AuAlC2N4 (space group C2/m), B substituting for C, 16.7% B
functional: HSE03
remark: doubtful
net spin moment of the cell: 0.022 μB
largest spin moment on one atom: 0.004 μB

rock salt NaF (space group Fm-3m), Co substitutional on Na, 1 out of 16
functional: PBE
net spin moment of the cell: 2.073 μB
largest spin moment on one atom: 2.020 μB

K2TaSbO6 (space group P4/mmm), N substitutional on O (next to 2 Ta), N doping level: 16.7%
functional: WC
net spin moment of the cell: 1 μB
largest spin moment on one atom: 0.543 μB

HfS2, I substituting for S in a sheet, 1 in 24
functional: LDA
remark: doubtful
net spin moment of the cell: 0.000 μB
largest spin moment on one atom: 0.000 μB

In4As3P (space group P-43m), neutral P-site vacancy, 32-atom supercell
functional: PBEsol
remark: doubtful
net spin moment of the cell: 0.287 μB
largest spin moment on one atom: 0.017 μB

Zr3GeO8 (space group I-42m), neutral Zr-site vacancy (4-fold site), 24-atom supercell
functional: AM05
net spin moment of the cell: 4 μB
largest spin moment on one atom: 0.549 μB

Ca2SnP2Cl2 (space group Pm), Si substituting for P (site 2 of 4), 12.5% Si
functional: PBEsol
remark: doubtful
net spin moment of the cell: 0.336 μB
largest spin moment on one atom: 0.066 μB

K2NaCl3 (space group P-3m1), neutral Cl-site vacancy (next to 3 K and 3 Na), 24-atom supercell
functional: PBE
net spin moment of the cell: 0.944 μB
largest spin moment on one atom: 0.012 μB

GaAlO3 (space group Cm), N substitutional on O (next to 3 Ga), N doping level: 16.7%
functional: PBEsol
net spin moment of the cell: 1 μB
largest spin moment on one atom: 0.584 μB

Zn2SSe (space group Cm), neutral Zn-site vacancy (site 1 of 6), 36-atom supercell
functional: PBE+rVV10L
net spin moment of the cell: 0.013 μB
largest spin moment on one atom: 0.003 μB

GeSiO4 (space group C222_1), N substitutional on O (site 1 of 2), N doping level: 6.25%
functional: PBE+D3(BJ)
net spin moment of the cell: 1 μB
largest spin moment on one atom: 0.933 μB

Sn3GeO8 (space group Pmmm), neutral Sn-site vacancy (site 1 of 3), 24-atom supercell
functional: PBEsol
net spin moment of the cell: 3.967 μB
largest spin moment on one atom: 0.354 μB

TiSiO4 (space group C2/m), neutral Ti vacancy, 36-atom cell
functional: PBEsol
remark: doubtful: the cell isn't fully relaxed
net spin moment of the cell: 0.000 μB
largest spin moment on one atom: 0.001 μB

SnGeSi2O8 (space group Pm), Al substitutional on Si (site 1 of 2), Al doping level: 25%
functional: r²SCAN
remark: doubtful
net spin moment of the cell: 0.126 μB
largest spin moment on one atom: 0.036 μB

Sc2O3 (space group C2/m), F substitutional on O (4-fold site), 1 out of 18
functional: PBEsol
remark: doubtful
net spin moment of the cell: 0.185 μB
largest spin moment on one atom: 0.016 μB

Sn2GeSiO8 (space group Cmmm), Bi substitutional on Sn, 1 out of 4
functional: PBE0
remark: doubtful
net spin moment of the cell: 0.000 μB
largest spin moment on one atom: 0.000 μB

SnSiGe2 (space group P3m1), neutral Ge-site vacancy (site 2 of 6), 36-atom supercell
functional: LDA
remark: doubtful
net spin moment of the cell: 0.398 μB
largest spin moment on one atom: 0.078 μB

SrWO4 (space group I4_1/amd), vanadium substitutional on W, V doping level: 25%
functional: PBEsol+U
net spin moment of the cell: 1 μB
largest spin moment on one atom: 0.258 μB

K2Be2AsP (space group P-6m2), Ge substitutional on As, 1 out of 4
functional: PBEsol
remark: doubtful: the moment doesn't fit the electron count, so bands are partly filled on this k-mesh
net spin moment of the cell: 0.556 μB
largest spin moment on one atom: 0.129 μB

AuBr (space group Fddd), Se substitutional on Br, +2% biaxial strain in the (110) plane, 1/16 doping
functional: PBE+D3(BJ)
net spin moment of the cell: 1 μB
largest spin moment on one atom: 0.724 μB

Na2CrO4 (space group Cmcm), neutral Na vacancy (4-fold site), 28-atom cell
functional: r2SCAN+rVV10
net spin moment of the cell: 1 μB
largest spin moment on one atom: 0.087 μB

Mo2S3Se (space group P-3m1), Cl substitutional on Se, 1 out of 6
functional: PBE+D3(BJ)
remark: doubtful
net spin moment of the cell: 0.249 μB
largest spin moment on one atom: 0.056 μB

orthorhombic BaSi2, Al substitutional on Si (site 1 of 3), 1 out of 16
functional: WC
remark: doubtful: the moment doesn't fit the electron count, so bands are partly filled on this k-mesh
net spin moment of the cell: 0.545 μB
largest spin moment on one atom: 0.108 μB

Co3O4 (space group I4_1/amd), neutral O-site vacancy, 28-atom supercell
functional: PBE
remark: doubtful: the cells may be in different spin or electronic states, so their differences needn't come from the stated change
net spin moment of the cell: 12 μB

Ge3Si3N8 (space group Pm), Al substituting for Si (site 3 of 3), 1 in 6
functional: PBE
remark: doubtful: the moment doesn't fit the electron count, so bands are partly filled on this k-mesh
net spin moment of the cell: 0.750 μB
largest spin moment on one atom: 0.142 μB

ferroelectric LiTaO3, Mn substitutional on Li, 1 out of 8
functional: optB88-vdW
remark: doubtful: the moment doesn't fit the electron count, so bands are partly filled on this k-mesh
net spin moment of the cell: 4.884 μB
largest spin moment on one atom: 4.455 μB

KSbSe2 (space group P2/c), Bi substitutional on Se (site 2 of 2), 1 out of 16
functional: PBE
net spin moment of the cell: 1 μB
largest spin moment on one atom: 0.282 μB

HfO2 (space group P4_2/nmc), neutral Hf-site vacancy, 24-atom supercell
functional: LDA
net spin moment of the cell: 4 μB
largest spin moment on one atom: 0.582 μB

Ga5AlAs6 (space group R3), neutral As-on-Al antisite, 48-atom supercell
functional: LDA
remark: doubtful
net spin moment of the cell: 0.000 μB

MgZn2Te3 (space group P3m1), La substituting for Mg, 1 in 4
functional: r²SCAN
remark: doubtful
net spin moment of the cell: 0.369 μB
largest spin moment on one atom: 0.082 μB

TiO2-II (space group Pbcn), N substituting for O, 1 in 16
functional: r²SCAN
net spin moment of the cell: 1 μB
largest spin moment on one atom: 0.612 μB

CaZn3O4 (space group Amm2), N substitutional on O (next to 2 Ca and 2 Zn), N doping level: 6.25%
functional: PBEsol
net spin moment of the cell: 1 μB
largest spin moment on one atom: 0.579 μB